First-principles data

DFT-r2SCAN gives BiInTa2O8 [P-1] a max. phonon frequency of 875 1/cm, a mean vibrational frequency of 338 1/cm, an equivalent Debye temperature for the first phonon frequency moment of 649 K, a maximum phonon gap of 0 1/cm, a vibrational zero-point energy of 62.9 meV/atom and a heat capacity per unit mass at constant volume and 298 K of 0.287 kJ/(kg K).
HSE06 + SOC gives BaSrMgP₂ [Cmc2₁] a σaa/τ at zero doping and T = 900 K of 0.00015 ×10¹⁸ per Ω m s, a relaxation-time-normalized electrical conductivity of the undoped crystal parallel to the b axis at 900 K of 4.6e-05 ×10¹⁸ per Ω m s and an undoped electrical conductivity over relaxation time along the c axis at 900 K of 5.4e-05 ×10¹⁸ per Ω m s.
DFT-r2SCAN predicts that KCu₂H₃Se₂O₁₀ [C2/m] has a minimum H–O interatomic distance of 0.98 Å, a minimum Se–O interatomic distance of 1.62 Å, a minimum Cu–O interatomic distance of 1.94 Å and a minimum K–O interatomic distance of 2.72 Å.
r2SCAN + SOC predicts that electrons in Zr3Ni4Sb2As2 [I-42m] (remark: The undoped crystal's own electrons and holes change the coefficient by 10 μV/K or more up to 10¹⁸ per cm³ at 600 K and up to 10¹⁹ at 900 K, and the second set's often at heavier doping and lower temperature too. Those values hang on the gap, and on giving electrons and holes the same relaxation time. r2SCAN usually makes a gap too narrow. HSE06 gives these bands a gap of 0.75 eV) has a Seebeck coefficient at 900 K and a carrier concentration of 1e+18 cm⁻³ of -208 uV/K, a Seebeck coefficient at 900 K and a carrier concentration of 1e+19 cm⁻³ of -366 uV/K, a Seebeck coefficient at 900 K and a carrier concentration of 1e+20 cm⁻³ of -314 uV/K and a Seebeck coefficient at 900 K and a carrier concentration of 1e+21 cm⁻³ of -151 uV/K.